r2SCAN+rVV10 gives Bi2In3GaS9 (space group P21/m) (no spin) a ρ<sub>calc</sub> of 5.30 g/cm^3 and a cohesive energy per atom of 3.59 eV per atom.